Calculated properties

monoclinic Fe$_{2}$Pd$_{8}$Sb (space group C2/m) / PBEsol / enthalpy of formation -0.19 eV atom⁻¹
HfIrCoAl (space group F-43m) / vdW-DF-cx (remark: doubtful: it includes the strain energy of another functional's geometry) / enthalpy of formation -0.80 eV atom⁻¹